First-principles data

compound	case	theory	remark	quadrupole coupling C_Q of ⁶⁷Zn [MHz]	field-gradient asymmetry η
amorphous InGaZnO4 (cooled at 3 K/ps)	Zn atom (with a share of the trapped electrons; neighbours O at 1.95, 1.97 and 2.02 Å; nearest metal Ga at 2.54 Å; 1.49 Å from the defect) at an O vacancy (charge 0; the missing O was bonded to 1 In, 1 Ga and 2 Zn; nearest metals Ga at 1.5 Å, Zn at 1.5 Å, In at 2.2 Å, Zn at 2.5 Å and Zn at 3.6 Å)	LAK on r2SCAN geometries	such values missed their lab check; a learned potential made the glass; the sign means little, as η is near 1	11.2	0.90